First-principles data

formula, space group, case, method, remark, result
4H-SiC, P63mc, "O on C's site next to interstitial H, in its lowest form at each charge", HSE06, not checked against measurements, "P_min (q = +1, EF at VBM), lowest principal value of the elastic dipole tensor Pij (P > 0 for expansion) -3.8 eV; middle eigenvalue of the elastic dipole tensor, charge state +1, EF at the valence band maximum (positive for lattice expansion) 0.3 eV; maximum principal elastic dipole, charge +1, EF − E_VBM = 0 (positive for expansion) 18.3 eV"
"(2×2)-O/Ru(0001) (0.25 ML, hcp hollow)", -, "N atom (bonded to 2 C and Si) of intact adsorbed SiH3(NiPr2), θ = 0.99 nm⁻²", r2SCAN ΔSCF on r2SCAN+rVV10 geometries, "not checked against measurements; at best metastable, as a reacted form is lower; the hole is probably overscreened in this small cell", "N 1s core-level shift with respect to gaseous SiH3(NiPr2) (its N bound to 2 C and Si) after addition of the adsorbate-free surface work function -0.41 eV; final-state (screening) part of the N 1s shift (relative to N bonded to 2 C and Si in gaseous SiH3(NiPr2), after adding the adsorbate-free surface's work function) -1.81 eV"
fcc copper (111) junction with a 4-atomic-plane rock-salt TiC(001) liner, -, "bottom layer first, near-coincidence cell with 5, 3 and 5 surface unit cells, strain no more than 1.8%, twist angles between neighbouring crystals' close-packed directions θ1 = 14°, θ2 = 14°, parallel lead orientations (no twin)", r2SCAN, an idealized interface, Q_Bader/A of the lower Cu 0.3 e/nm²; net Bader charge per unit area of the TiC -0.6 e/nm²; Q_Bader/A of the upper Cu 0.3 e/nm²
near-interface Ga dangling bond with three N back-bonds at SiO2/GaN(1-100), -, "d_int = 0.7 Å (in GaN, from interface #2)", TASK, one site in one model; shallow levels aren't counted, "stable defect charge at EF − EV = 0, with EV that of GaN 1 e; stable charge q at the GaN conduction-band edge Fermi level position 0.00 e"
"H-Si(100) surface (2×1, 1 H on each dimer atom)", -, "etch step (*O)(*Si)(*SiH)SiH + H(g) → (*O)(*SiH)SiH2 + *Si• (H• breaking the Si-Si back bond; O inserted in one of its back bonds), computational cell spanning 1.18 nm² in the surface plane", HSE06-D3(BJ)//r2SCAN+rVV10, not checked against measurements, ΔE (separated reactants → product) -1.44 eV
reaction Co(SiH3)(CO)4(g) → Co(CO)4(g) + SiH3(g), -, -, B2GP-PLYP-D3(BJ)//ωB97X-D3(BJ), not checked against measurements; the double hybrid and the other functionals disagree; spin-contaminated, bond dissociation energy at 0 K 4.43 eV
gas-phase dissociative ionization e⁻ + MoCl5(SMe2) → MoCl5 + Me2S⁺ + 2 e⁻, -, -, B2GP-PLYP-D3(BJ)//ωB97X-D3(BJ), not checked against measurements, thermochemical threshold at 0 K 9.51 eV
a free-standing (001) film of 6 cation layers cut from tetragonal (P42/nmc) Hf0.5Zr0.5O2, -, "indexed on a 3.6 × 3.6 × 5.2 Å cell, Hf and Zr in alternate planes, with 1 × (3 O replaced by 2 N) on each face per 26 Å² cell", LDA on r2SCAN+rVV10 geometries, "not checked against measurements; the film left that phase as it relaxed, and what it became depends on the search", "area-normalized excess energy ΔE/2A (average of both faces, relative to the crystal and free NH3 and H2O at 0 K) 4.869 J/m^2; energy above the monoclinic bulk (space group P21/c), with NH3 and H2O referenced to the free molecules at 0 K 1382.8 meV per cation; ΔE per 3 O → 2 N substitution (vs. bare film, NH3 in, H2O out, negative if favorable) 5.063 eV; absolute electrostatic potential energy difference between the vacuum regions on either side of the slab 0.00 eV"
gas-phase reaction MgCl(OH) → MgCl + OH, -, -, PBE0-D3(BJ), not checked against measurements, "bond-breaking enthalpy at 298 K 426.3 kJ mol⁻¹; ΔS(298 K, 1 bar) for the reaction 130 J/(mol K)"
short-circuited CoSi2(001)/Hf0.5Zr0.5O2(001)/CoSi2(001) capacitor with a ferroelectric Pca2_1 film and Si-terminated electrodes, -, "t = 16 cation layers, ordered alloy, fluorite CoSi2 strain-matched to the film, abrupt monodomain model, P = 0 for cubic fluorite", r2SCAN+rVV10, the same calculation in HSE06 missed its lab check; the electrode is strained by up to 5.1%, EC − EF at the interface that the polarisation points away from 1.54 eV; electron Schottky barrier height with polarization pointing toward the interface 1.51 eV; hole Schottky barrier height with polarization pointing away from the interface 3.04 eV; Φp (P pointing toward the interface) 3.08 eV
reaction MoOCl4(g) + 4 SiHCl3(g) + 3 H2(g) → MoSi2(s) + SiCl4(g) + SiCl3OH(g) + 9 HCl(g), -, -, RPBE//rev-vdW-DF2, "this method missed its lab check, putting depositions too far uphill", "electronic reaction energy ΔEr 2.27 eV; free energy of reaction, ΔGr, at 200 °C and a partial pressure of 1 bar for each gas 0.44 eV; free energy of reaction, ΔGr, at 300 °C and a partial pressure of 1 bar for each gas 0.05 eV; free energy of reaction, ΔGr, at 400 °C and a partial pressure of 1 bar for each gas -0.34 eV"
bare (110)-oriented molybdenum surface, -, "ordered monolayer of the phosphonic acid C12H27O3P (R-PO(OH)2 → RPO3H* + ½ H2, R = dodecyl), Γ = 3.58 molecules nm⁻², 1/cell", BEEF-vdW on rev-vdW-DF2 geometries, not checked against measurements, "average reaction energy per adsorbate (uncoated surface and gas as reference, negative = favourable) -2.91 eV; φ (uncoated substrate) 4.79 eV"
monoclinic ZrO2, -, "substitutional nitrogen impurity at the oxygen site (N_O), 4e Wyckoff site with mixed coordination by zirconium (3) and oxygen (1), ⟨d⟩ = 2.21 Å over all neighbours", r2SCAN with HSE06 band edges, such peaks were too low in GaN; this method missed its lab check on levels, PL peak position for radiative electron capture by the 0 charge state 2.18 eV
formation of the SO2⁺/O⁻ ion pair in electron collisions with free SO3 molecules, -, -, ωB97M-V//ωB97X-D3(BJ), not checked against measurements, thermochemical threshold at 0 K 14.33 eV
gas-phase dissociative electron attachment e⁻ + SiBr(OMe) → SiBr + OCH3⁻, -, -, PBE0-D3(BJ)//ωB97X-D3(BJ), not checked against measurements, thermochemical threshold at 0 K 3.14 eV
N2 on NH/Ir(111) at a precoverage of 7.8 NH/nm², -, 1.03 nm² of surface per periodic cell, r2SCAN+rVV10//rev-vdW-DF2, "the same calculation in rev-vdW-DF2 missed its lab check on clean surfaces; the layer rearranges into a higher form than its reference, and a lower one may exist", E_ads (negative if bound) -0.60 eV; shift in adsorption energy vs. the clean surface (positive if weaker) 0.17 eV
gaseous ZrCpBr, -, name: bromo(cyclopentadienyl)zirconium, r2SCAN-D4//ωB97X-D3(BJ), "the singlet is spin-contaminated, so the true gap is probably about twice this", E(singlet) − E(triplet) 0.15 eV
gaseous Ga(OH2), -, name: aquagallium, ωB97M-V without VV10//ωB97X-D3(BJ), not checked against measurements, mean static electronic polarizability volume α′ 11.5 Å3
wurtzite GaN doped with 4.17% Nd on the cation sites, -, "zero stress, one Ga46Nd2N48 special quasirandom structure (SQS), single-domain", HSE06, not checked against measurements, "piezoelectric constant e33 0.84 C/m2; piezoelectric constant e31 -0.43 C/m2; piezoelectric constant e15 -0.32 C/m2; effective thin-film piezoelectric coefficient e31,f -0.66 C/m2"
amorphous InGaZnO4 (cooled at 3 K/ps), -, "Ga atom (bonded to 4 O; to 5 O without the defect; 1.98 Å from the defect) at an O vacancy (charge +2; the missing O was bonded to 1 Ga and 2 Zn; nearest metals Ga at 2.0 Å, Zn at 2.1 Å, Zn at 2.7 Å, Ga at 3.1 Å and Ga at 3.1 Å)", LAK on r2SCAN geometries, such values missed their lab check; a learned potential made the glass; the structure isn't a minimum in HSE06; includes a lasting rearrangement of the glass, ⁷¹Ga quadrupole coupling constant (C_Q) 29.0 MHz
gaseous GaCl3(NMe3), -, name: trichloro(trimethylamine)gallium, ωB97X-D3(BJ), -, Ga–Cl distance (center to ligand) 2.158 Å; distance between the gallium and nitrogen atoms 2.048 Å; bond angle ∠(Cl–Ga–Cl) 115 degrees; angle Cl-Ga-N 103 degrees
gaseous SnFCl2, -, name: dichlorofluorotin, ωB97X-D3(BJ), -, ZPVE 0.110 eV
AcBbA BcCaB-stacked α-In2Se3 bilayer with the fourfold-coordinated sides facing inward, -, "under +1% biaxial strain, stacking listed bottom to top, anions in uppercase", rev-vdW-DF2, "not checked against measurements; a layer's own planes slip at some shifts, so it may keep its form only by symmetry", "dipole potential step (upper vacuum relative to lower vacuum) -6.3 mV; interlayer shear mode (SM) frequency for rigid layers 12.4 cm-1; out-of-plane rigid-layer mode frequency 21.4 cm-1; interlayer electrostatic potential difference (top minus bottom, averaged over each layer's atoms) -6.7 mV"
the product complex of the gas-phase reaction MoO2Br2 + Si(OSiH3)3 → MoO2Br + SiBr(OSiH3)3, -, "doublet; second reactant: a molecular model of an E′ centre, which is a threefold Si with an unpaired electron; surface modeled: silica", ωB97X-D3(BJ), -, scissile Mo–Br bond distance 4.76 Å; Mayer bond index of the Mo-Br bond that the reaction cleaves 0.00; Si–Br distance (bond formed in the reaction) 2.17 Å; Mayer bond order (MBO) of the Si–Br bond created during the reaction 1.26
NiAl, "Pm-3m, No. 221", "vacancy-assisted manganese migration, substituting for Al, as a complex with a vacant Al site", optB86b-vdW on r2SCAN geometries, the same calculation in r2SCAN missed its lab check, Ea for diffusion at constant cv 2.08 eV
amorphous In-Ga-Zn oxide (In:Ga:Zn = 3:2:1), -, "Zn atom (bonded to 5 O; to 4 O without the defect; 2.34 Å from the defect) at interstitial H (charge -1; as a hydroxyl; nearest metals Zn at 2.3 Å, Ga at 2.5 Å, In at 2.7 Å, In at 2.7 Å and In at 2.7 Å)", r2SCAN, "not checked against measurements; a learned potential made the glass; it may ionize in a larger cell; metals trap two of the electrons, and in HSE06 such forms are almost never as stable as charge +1; includes a lasting rearrangement of the glass; without the cell's charged background, about 0.2 eV higher per unit of positive charge; with the core hole its sign may differ", initial-state ΔBE(Zn 1s) vs. the Zn mean in the defect-free film -0.19 eV; initial-state zinc 1s core-electron binding energy minus that of the same atom without the defect -0.44 eV
the gas-phase dissociative electron attachment e⁻ + CdH2 → CdH⁻ + H, -, -, ωB97M-V//ωB97X-D3(BJ), not checked against measurements, thermochemical threshold at 0 K 2.14 eV
CH2NH* dissociation to CHNH* + H* over the Ru/Si-terminated CsCl-type RuSi(110) slab, -, -, RPBE//rev-vdW-DF2, -, activation energy from the adsorbed reactant 0.75 eV; transition-state energy relative to the gas-phase reactant 0.36 eV
Mn in place of Hf at the 180° domain wall on (010) in polar orthorhombic (Pca21) Hf0.5Zr0.5O2, -, "with the tetragonal pattern reversed and the polar layers in register, which is locally Pbca, cations ordered in planes that alternate along c, charge 0, defect at (0, 0, 0) of the non-polar parent's cell, one defect per 53 Å² of wall, wall moving with oxygen crossing the cation plane", HSE06 on r2SCAN+rVV10 geometries, not checked against measurements, "migration barrier for the domain-wall step through the defect, easier direction 0.841 eV; harder-direction activation barrier for a domain-wall step across the defect 1.150 eV; ΔE_barrier for the DW to pass the defect, overall, easier direction 1.178 eV; largest overall uphill energy for the domain wall to get past the defect, harder of the two directions 1.178 eV; barrier to domain-wall motion in the defect-free reference, same wall area 0.849 eV"
gas-phase dissociation RuCpMe⁺ → RuCp + CH3⁺, -, -, ωB97M-V//ωB97X-D3(BJ), not checked against measurements, dissociation energy (T = 0 K) 5.71 eV
SiO2 on Si0.75Ge0.25(001) pseudomorphic to Si, -, "Si dangling bond (backed by two Si and one Ge, a model of the Pb1 centre) near the interface, 1.0 Å into the Si0.75Ge0.25 from interface 1, total charge 0, reaction: Si-H + H2O → Si-OH + H2", r2SCAN, one path at one site in one model; not checked against measurements, forward reaction barrier 2.07 eV
the gas-phase oxidative addition Ir(acac)(CO) + SiH4 → IrH(SiH3)(acac)(CO), -, acac: acetylacetonate, PBE0-D3(BJ)//ωB97X-D3(BJ), the same calculation in ωB97M-V missed its lab check on transition metals' reaction enthalpies, heat of reaction ΔH at 298 K -252.8 kJ mol⁻¹